Simulation summary

crystal & symmetry & functional & shear modulus [GPa] & Young's modulus [GPa] \\
\hline
Sc2Co3Ga & P-3m1 & r²SCAN & 66 & 166 \\
Bi$_{6}$MoO$_{9}$Cl$_{6}$ & P2$_{1}$/m & r2SCAN+D4 & 34 & 85 \\